Calculated properties

CdInSbSe(11-20) in R3m (film thickness 6.7 Å) was studied in HSEsol, where its calculated minimum vertical band gap equals 1.645 eV.
Within DFT (r2SCAN), Zr4CuAs(101) in P4/mcc (film thickness 8.3 Å) is found to have an average DOS within approximately ±0.2 eV of the Fermi level of 0.977 states/eV per atom.
MgAu2Bi in P4/mmm was studied in DFT (r2SCAN), where its unit cell dimension a equals 3.448 Å and its c-axis lattice parameter equals 7.018 Å.
UReO6 in P4/mmm was studied in PBEsol+U (remark: doubtful: it includes the strain energy of another functional's geometry), where its alloy formation enthalpy from the Pm-3m parent compounds UO3 and ReO3 equals 155.8 meV/atom.
MgIn2(010) in Cm (film thickness 6.7 Å) was studied in WC (remark: doubtful: it includes the strain energy of another functional's geometry), where its E_surf equals 0.62 J/m².
Within DFT-PBEsol, CsMo3S3 in P63/m is found to have a unit cell dimension a of 9.234 Å and a c-axis lattice parameter of 4.406 Å. Experimentally, it has a = 9.269 Å.
The As_P defect in W3P in C2 (on 1 of 8 sublattice sites) was studied in r2SCAN+SOC, where its average DOS within approximately ±0.4 eV of the Fermi level equals 0.580 states/eV per atom.
ScHfN(11-20) in P3m1 (film thickness 6.4 Å) was studied in rMS-RPBEl (remark: doubtful: it includes the strain energy of another functional's geometry), where its E_surf equals 1.81 J/m².
InAl2P2Sb(11-20) in P3m1 (film thickness 6.1 Å) was studied in hybrid DFT (HSE06) (remark: doubtful: it includes the strain energy of another functional's geometry), where its E_surf equals 0.57 J/m².
The (100) surface of FrLiZnPo2 in I-4m2 (9.1 Å film) was studied in hybrid DFT (HSE06), where its calculated minimum vertical band gap equals 1.548 eV.
The Cd_Sc defect (4-fold site) in CaMgSc4O8 in R3m (on 1 of 16 sublattice sites) was studied in hybrid DFT (HSE06) (remark: doubtful: it includes the strain energy of another functional's geometry), where its substitution energy equals 8.61 eV.
Within SevenNet-0 (machine-learned potential), Y4Ge2N(001) in I4/mmm (film thickness 7.5 Å) is found to have an E_surf of 0.62 J/m².